First-principles data

Formula & Space group & System & Theory & Bond angle θ(N-F-Al) [°] \\
\hline
wurtzite GaN & P63mc & Al on Ga's site next to interstitial F, charge +1, Cs symmetry, atom: the defect's F, with 1 N and 1 Al as neighbours & r²SCAN & 150 \\